| Crystal | Symmetry | System | Functional | Remark | Result |
|---|---|---|---|---|---|
| NbS7SeW3 | Cm, monoclinic | Sb-for-S substitution (SbS) (site 4 of 7), 1 out of 14 | rVV10 | - | substitution energy E_sub 2.5 eV |
| AgAuPdY | I-4m2, tetragonal | - | PBEsol | - | volume 18 Å³ per atom |
| Sc5Si3 | P6_3/mcm, hexagonal | Mo-for-Sc substitution (MoSc) (15-fold site), 1 out of 20 | r²SCAN | - | electronic DOS in a window of about ±0.4 eV centered on the Fermi energy 0.604 states/eV per atom |
| BiCsF6Hg | P312, trigonal | neutral F vacancy (VF), supercell of 27 atoms | PBE0 | doubtful | calculated max. energy gap near E_F 2.338 eV |
| Ni3Cu7 | C2/m | (110) surface, 10.2 Å film | r²SCAN | - | surface formation energy 2.1 J/m^2 |
| Al2CaTe4 | P4/nbm, tetragonal | (100)-oriented surface, thickness t = 12.0 Å | GAM | - | surface formation energy 0.1 J/m^2 |
| AlMgY | P-62m, hexagonal | - | HSE12s | - | calculated band gap 0.0 eV |
| As1 Cu3 S4 | P-43m | B atom occupying a Cu lattice site, 1 out of 12 | PBEsol | - | electronic DOS in a window of about ±0.4 eV centered on the Fermi energy 0.362 states/eV per atom |